Computed values

tetragonal CuBSe2(110)/cubic SrO(100) stack / r²SCAN+rVV10 with HSE06 band edges / valence band offset Ev(film) − Ev(substrate) -0.183 eV / conduction band offset Ec(film) − Ec(substrate) -2.61 eV
α-CaF2(110)/orthorhombic Au2O3(010) stack, coincidence cell 2 / r²SCAN+rVV10 with HSE06 band edges / valence band offset Ev(film) − Ev(substrate) -2.44 eV / conduction band offset Ec(film) − Ec(substrate) 4.55 eV
fcc Ni(100)/orthorhombic Ca2Si(001) interface / r²SCAN+rVV10 / shortest nearest-neighbor distance across the interface 2.30 angstrom / dipole potential step across the interface 2.46 eV
cubic Y2O3(110)/orthorhombic GdAlO3(001) interface / r²SCAN+rVV10 / ideal work of separation 2.06 J/m^2 / shortest nearest-neighbor distance across the interface 2.17 angstrom / dipole potential step across the interface -2.11 eV